DFT results

[optB88-vdW//rev-vdW-DF2] Mo(PF3)3 adsorbed on Si-terminated Mo3Si(110) (remark: the same calculation in rev-vdW-DF2 missed its lab check): formation energy referenced to solid Mo and gas-phase HF, PH3 and H2 = -7.94 eV
[optB88-vdW//rev-vdW-DF2] CH2CHCH adsorbate on the silicon-terminated (112) face of tetragonal-phase MoSi2 (remark: the same calculation in rev-vdW-DF2 missed its lab check): ΔE_form (ref. CH4(g) and H2(g)) = 2.33 eV
[rev-vdW-DF2] adsorbed CH3CH(CH3)NCCH3 on Si-terminated CoSi2(111) (remark: this method missed its lab check): formation energy E_f with respect to gaseous CH4, NH3 and H2 = 3.22 eV
[HSE06 (relaxed in HSE06)] substitutional fluorine impurity (F_O) in amorphous In-Ga-Zn-O of composition In:Ga:Zn = 1:2:1, at an O site originally bonded to Zn at 1.99 Å, In at 2.16 Å, Ga at 2.18 Å, In at 2.23 Å, Fermi level at the conduction band minimum, against ½F2 and ½O2 (remark: a learned potential made the glass; not checked against measurements; one site in one model): formation energy in charge state +1 = -0.99 eV
[r2SCAN] (O2)_i in a-InZnO (In:Zn = 2:1), at a site beside a void where it rests at charge 0 as a triplet O2 molecule, with O bonded to Zn at 2.33 Å, and O bonded to Zn at 2.35 Å, Fermi level at the conduction band minimum, against O2 gas (remark: a learned potential made the glass; not checked against measurements, and a related check on crystals missed; without dispersion; one site in one model): formation energy in charge state 0 = 0.77 eV
[optB88-vdW//rev-vdW-DF2] CC(O)CC(C)O adsorbed on Mo(321) (remark: the same calculation in rev-vdW-DF2 missed its lab check): formation energy E_f with respect to gaseous CH4, H2O and H2 = 4.47 eV
[r2SCAN] F on O's site in amorphous In-Ga-Zn oxide (In:Ga:Zn = 1:3:6), at an O site originally bonded to Ga at 1.87 Å, Zn at 1.97 Å, Zn at 2.05 Å, Zn at 2.05 Å, Fermi level at the conduction band minimum, against ½F2 and ½O2 (remark: a learned potential made the glass; not checked against measurements; one site in one model; includes a lasting rearrangement of the glass): formation energy in charge state +1 = -0.87 eV
[r2SCAN] O-site F in amorphous In-Zn mixed oxide ([In]:[Zn] = 1:1), at an O site originally bonded to Zn at 1.93 Å, Zn at 1.95 Å, In at 2.05 Å, Zn at 2.18 Å, Fermi level at the conduction band minimum, against ½F2 and ½O2 (remark: a learned potential made the glass; not checked against measurements; one site in one model): formation energy in charge state +1 = -1.45 eV
[rev-vdW-DF2] CoCp(CO) adsorbed on Al/Co-terminated CoAl(110) (remark: this method missed its lab check): formation energy referenced to solid Co and gas-phase CH4, H2O and H2 = 5.65 eV
[HISS] interstitial O in amorphous In-Ga-Zn oxide (In:Ga:Zn = 2:1:3), at a site where it rests at charge 0 as a peroxide ion, with O bonded to Zn at 2.14 Å, In at 2.27 Å, In at 2.34 Å, and O bonded to Zn at 2.06 Å, Zn at 2.07 Å, Ga at 2.23 Å, Fermi level at the conduction band minimum, against ½O2 (remark: a learned potential made the glass; not checked against measurements, and a related check on crystals missed; a single hole may be bound too weakly; one site in one model): formation energy in charge state -1 = -0.12 eV
[rev-vdW-DF2] EtCp adsorbed on Rh(111) (remark: this method missed its lab check): ΔE_form (ref. CH4(g) and H2(g)) = 4.58 eV
[HSE06] interstitial hydrogen near the interface between amorphous ZrO2 and the underlying amorphous SiO2, 4.6 Å into the amorphous ZrO2 from interface 1, bonded to 1 O at charge +1, bonded to 3 Zr at charge -1, Fermi level at the VBM of amorphous ZrO2, against H2 molecules (remark: one site in one model; not checked against measurements): defect formation energy in charge state +1 = -3.66 eV